{"formula": "CaO2", "sg": "I4/mmm", "xc": "GW (G₀W₀@PBE)", "computed VBM–CBM gap [eV]": 5.8}
{"formula": "ordered WGe0.5Si1.5", "sg": "#38", "xc": "PW91", "computed VBM–CBM gap [eV]": 0.0}
{"formula": "Mg2TlAl", "sg": "#216", "xc": "r2SCAN meta-GGA", "computed VBM–CBM gap [eV]": 0.0}
{"formula": "zinc-blende Si0.5Sn0.5", "xc": "PBE0", "computed VBM–CBM gap [eV]": 1.8}
{"formula": "zinc-blende CdS", "sg": "#216", "xc": "PBE0", "computed VBM–CBM gap [eV]": 2.5, "expt.": "band gap 2.42 eV (sphalerite, 298 K)"}
{"formula": "PdNi3GeSi3", "sg": "#6", "case": "uniaxially strained by -1% along [010]", "xc": "r²SCAN+rVV10", "computed VBM–CBM gap [eV]": 0.0}
{"formula": "ordered Ta0.5Nb0.5", "sg": "#129", "case": "P4/nmm atomic arrangement with 50% mixed pairs", "xc": "revPBE", "computed VBM–CBM gap [eV]": 0.0}
{"formula": "MoTiTe4", "sg": "#123", "case": "-0.75% isotropic strain within the (001) plane", "xc": "WC", "computed VBM–CBM gap [eV]": 0.0}